Ca3Ag in Pm-3m by PW91 (remark: doubtful: the cell and its end members may not have kept one structure) => mixing energy relative to Ca and Ag in the Fm-3m structure -63.48 meV atom⁻¹
AgCa in P4/mmm, no. 123 by r2SCAN (remark: doubtful: the cell and its end members may not have kept one structure) => mixing energy relative to Ca and Ag in the Fm-3m structure -280.0 meV atom⁻¹